Computed values

We ran PW91 on Ag5LiF6 (space group P-3m1) (remark: doubtful) and found that its density of states within about 0.4 eV of the Fermi level is 0.076 states/eV per atom.
We ran PBEsol on AuCuSn2 (space group P3m1) and found that its density of states within about 0.4 eV of the Fermi level is 0.329 states/eV per atom.